{"formula": "isolated slab with 6 metal-atom layers built from bulk P21/c HfO2 in the (-111) orientation", "case": "clean surfaces, 2 Lu substituting for Hf and 1 O vacancy per 44 Å² cell, dopants in the subsurface (second) cation layer", "xc": "r²SCAN+rVV10", "remark": "this method missed its lab check; includes a move of the O vacancy to the surface", "ΔE_seg(Lu) relative to the middle of the film, < 0 if favorable [eV per Lu]": -0.568}
{"formula": "α-cristobalite SiO2(101) with 4.9 Q³ silanols/nm²", "case": "O atom (in C4H12NO3Si; bonded to O and Si; accepting an H bond from O) of the adsorbed product of the step O-SiH2(NEt2)* + O3 → O-SiH(NEt2)(OOOH)* (earlier: SiH2(NEt2)2 binds at O-H and loses NEt2 as HNEt2), θ = 0.61 nm⁻²", "xc": "HSE06 ΔSCF on r²SCAN+rVV10 geometries", "remark": "not checked against measurements; the product may have lower forms; less sure, as electrons probably drifted into a level that the hole pulls down", "O 1s core-level shift with respect to O bound to another O in gaseous O3 [eV]": -2.79}